Computed values

Formula; Symmetry; Theory; Heat of formation [eV/atom]
BiCu6O8; R-3; r²SCAN; -0.70
Ta8BiTe; I4mm; r2SCAN+rVV10; -0.06
HfTaSi; I4/mmm; r²SCAN; -0.70
Mg2GeSe4; Pnma; r²SCAN; -0.99
Mg3Ta2Mo2Si2N10; P-3m1; r²SCAN; -1.14
Sr11Sb4Te5; Cc; r2SCANh; -1.65
RbZr4N5; R-3m; r2SCAN+rVV10; -1.74
Ga12SbAs2P9; P31m; r2SCAN+rVV10; -0.44
AgBi2SbO4(TeO3)2; P-1; HSE06; -1.03
Ta4C3; R3m; r²SCAN; -0.66
InHf4S8; R-3m; r²SCAN; -1.65
Ba31O30(OH)Cl; I4mm; r²SCAN; -2.71
Ti2Fe2CoGa; P-3m1; r²SCAN; -0.30
GeTe2; P63mc; r2SCAN+D4; 0.10
Cs2Hg2I4Br2·H2O; Pc; r2SCAN+rVV10; -1.04
LiCuMgSnS4; Pc; r²SCAN; -0.97